Simulation summary

With r²SCAN, we obtain for Ca1 O5 V2 (Pmmn, orthorhombic) an E_f of -2.92 eV atom⁻¹.
With HSE, we obtain for GaAl3AsP3 (P3m1) an E_f of -0.65 eV atom⁻¹.
With PET-OMat-S (machine-learned potential), we obtain for C1 N2 Ti2 V1 (Cm, monoclinic) an E_f of -0.99 eV atom⁻¹.
With AM05, we obtain for CsBeCl3 (C2/m) (remark: doubtful: it includes the strain energy of another functional's geometry) an E_f of -1.68 eV atom⁻¹.